Simulation summary

- Mg5Pd (P4/mmm), neutral missing Pd atom (VPd), 24-atom cell: rMS-RPBEl electronic DOS in a window of about ±0.4 eV centered on the Fermi energy 0.378 states/eV per atom
- Zr6PdSe2, (10-10)-oriented film, about 13 Å thick (on the ordered crystal's own axes), with Ti for the outermost Zr: HISS magnetic moment per atom 0.27 μB/atom
- Ce3YRh4P4 (C2): r²SCAN volume 19.0 Å³/atom
- Hg2ZnS2Se (Cm), Te substituting for S (site 4 of 4), 1 in 12: MS1 computed HOMO-LUMO gap 0.106 eV
- Ru2CuAl3 (P4/mmm), neutral O interstitial (O_i), 24-atom cell, from the pure elements: GGA-PBEsol ΔE_f -2.01 eV
- Li2BaSiTe4 (I-42m), (100) surface, 3.7 Å film: DFT-LDA computed direct gap E_g,dir 1.514 eV
- PdAgSn4 (P4/mmm), (1 0 1) surface, 15.1 Å film: HSE (remark: doubtful: it includes the strain energy of another functional's geometry) surface energy σ 0.51 J m⁻²
- cubic perovskite PbGeO3: r²SCAN longitudinal wave velocity of the polycrystalline aggregate 6.080 km s⁻¹, shear sound speed (polycrystalline) 3.549 km s⁻¹, Debye temperature Θ_D from the average sound velocity 521.2 K